Calculated properties

| Formula | Symmetry | System | Method | Remark | Result |
|---|---|---|---|---|---|
| Mo4CP2 | Pbam, orthorhombic | (111)-oriented surface | r²SCAN | - | surface energy per unit area 1.70 J m-2 |
| CaHf(BH4)6 | Fm-3 | - | r²SCANh | the crystal is unstable | decomposition energy per H2 released -0.01 eV per molecule |
| Zr3O2 | R3m, rhombohedral | - | r²SCAN | - | calculated energy band gap 0.31 eV |
| PdTe4 | P-3m1 | no spin | r²SCAN+rVV10 | - | formation energy from the elements -0.17 eV per atom |